compound & functional & remark & result \\
\hline
cubic ZnS (111)A/β-BaO2H2 (001) heterointerface & r²SCAN+rVV10 with HSE06 band edges & - & valence offset (film less substrate) 1.93 eV; conduction offset (film less substrate) -1.15 eV \\
Si/Si0.71875Ge0.28125 on Si(110) & HSE06+SOC & - & electron barrier from the first layer into the second 0.061 eV; hole barrier from the first layer into the second -0.308 eV; calculated first layer's gap 1.123 eV; calculated second layer's gap 0.876 eV \\
YSi/Si (100) interface, with Bi segregated at the interface & r²SCAN with HSE06 band edges & this method failed its lab check & electron barrier 0.34 eV; hole barrier 0.78 eV \\
PtTe2 on PtSeS & r²SCAN+rVV10 with HSE06 band edges & unreliable, as it has next to no gap; this method failed a lab check: barrier for holes & hole barrier from the lower sheet into the upper -1.881 eV \\